First-principles data

Formula; System; Method; Remark; Mg 2p peak position (binding energy, amorphous InGaZn4O7 VBM at zero, calibrated to one experimental peak) [eV]
amorphous Al2O3 on amorphous InGaZn4O7; "added Mg atom (bonded to 5 O at 1.95 to 2.17 Å; 2.3 Å into the amorphous InGaZn4O7 from the interface) at Mg on Zn's site with added H (charge +1; 2.2 Å into the amorphous InGaZn4O7 from the interface) in a stack"; HSE06 ΔSCF; "atoms' shifts narrowly missed their lab check; one small model of the interface"; 47.25